amorphous phase of GeSe2, reaction Ge-Se + NH3 → Ge-NH2 + H-Se of one molecule with one Ge-Se bond, attack at the Ge of one GeSe4 unit, 2.35 Å bond taken as typical, leaving Se shared by 2 Ge with a bridging angle of 107° by r²SCAN+rVV10 (remark: barely checked against measurements; a learned potential made the glass; probably about 0.2 eV too low, to judge by coupled cluster on molecules; the highest of 2 saddles) => barrier height ΔE‡ relative to the infinitely separated molecule and glass 1.17 eV, activation energy E_a from the lowest-energy pre-reaction state at the bond 1.31 eV
amorphous phase of Zn2SiO4, reaction Si-O + H2 → Si-H + H-O of one molecule with one Si-O bond, at one 1.6 Å bond chosen for a low-energy saddle point, where the Si under attack has 4 O neighbours and the leaving O has 1 Si and 1 Zn, its other bond lying at 109° to this one by r²SCAN+rVV10 (remark: barely checked against measurements; a learned potential made the glass; probably about 0.2 eV too low, to judge by coupled cluster on molecules; the search is unsure in glasses with a metal; reducing the cations instead may be far more favourable; the highest of 2 saddles; a higher saddle may lie on the way) => barrier height ΔE‡ relative to the infinitely separated molecule and glass 1.16 eV
amorphous phase of GeSe, reaction Ge-Se + NH3 → Ge-NH2 + H-Se of one molecule with one Ge-Se bond, attack at the Ge of one GeSe4 unit, 2.4 Å bond taken as typical, leaving Se shared by 2 Ge with a bridging angle of 98° by r²SCAN on r²SCAN+rVV10 geometries (remark: barely checked against measurements; a learned potential made the glass; probably about 0.2 eV too low, to judge by coupled cluster on molecules; a higher saddle may lie on the way) => barrier height ΔE‡ relative to the infinitely separated molecule and glass 1.88 eV